| crystal | space group | system | functional | remark | result |
|---|---|---|---|---|---|
| Al4CO4 | Cmc21 | +1.5% uniaxial strain along [001], other dimensions held | GGA-PBEsol | - | computed band-gap energy 3.65 eV |
| Cr1 O6 Re1 | P4/mmm, no. 123 | same cell size and shape as CrMoO₆ | GGA-PBEsol | - | computed band-gap energy 0.00 eV |
| Fe5 In2 Si1 | Fmmm, no. 69 | - | HSE06 | not the ground state; doubtful: it includes the strain energy of another functional's geometry | formation enthalpy 0.36 eV atom⁻¹ |
| ordered Hg₀.₂Zn₀.₈Se₀.₂Te₀.₈ | Cm, no. 8 | under an applied pressure of 1.5 GPa | GGA-PBEsol | - | hole effective mass (harmonic mean over directions) 0.373 m₀ |
| aluminum diboride | P6/mmm, no. 191 | +2% strain along the [11̄00] axis, no transverse cell relaxation | r²SCAN | - | electronic DOS in a window of about ±0.2 eV centered on the Fermi energy 0.116 states/eV per atom; E(ε) − E(0) 6.169 meV per atom; uniaxial tensile stress (negative in compression) 11.38 GPa |
| ordered LaIn₀.₂₅Ga₀.₇₅O₃ | P1̄, no. 2 | - | GGA-PBEsol | - | volume per atom 12.3 Å^3/atom |
| ordered In₀.₇₅Al₀.₁₂₅Ga₀.₁₂₅P | Amm2, no. 38 | - | MACE-MPA-0 (machine-learned potential) | - | formation enthalpy -0.30 eV atom⁻¹ |
| Cd1 Pb4 S5 | I4/mmm, no. 139 | +2% axial strain in the [100] direction | LAK | - | computed band-gap energy 1.18 eV |
| Hf4Co2Cu | R-3m | - | optB88-vdW | - | computed band-gap energy 0.00 eV |
| Cu1 Ge2 O5 | P1̄, no. 2 | same cell size and shape as CdGe₂O₅ | r²SCAN | - | magnetic moment 0.12 μB per atom |
| Hf2Zr3N4 | P-3m1 | +3% biaxial strain in the (0001) plane, other dimensions held | r²SCAN-L | doubtful: the average over energy may be far from the value at the Fermi level itself, and can even change the other way | electronic DOS in a window of about ±0.2 eV centered on the Fermi energy 0.464 states/eV per atom |
| ordered In₀.₅Al₀.₅P₀.₅Sb₀.₅ | P2₁/m, no. 11 | (001)-plane biaxial strain: -1% | HSE06 | - | computed band-gap energy 0.00 eV |
| C₁₄H₄Cl₆N₄ | P1̄, no. 2 | - | r²SCAN+D3(BJ)-ATM+SOC | - | volume per atom 13.8 Å^3/atom |
| Ag1 F6 Pt1 | R3̄, no. 148 | under an applied pressure of 4 GPa | GGA-PBEsol | - | volume per atom 12.6 Å^3/atom |
| Au1 Cs1 Te3 U1 | Cmcm, no. 63 | - | HSE06 | - | magnetic moment 0.33 μB per atom |
| Re1 Se4 Sn1 | P2/m, no. 10 | - | LDA | - | electronic DOS in a window of about ±0.2 eV centered on the Fermi energy 0.797 states/eV per atom; spin polarisation near the Fermi level 8.96 %; highest spin moment of any atom 0.276 μ_B |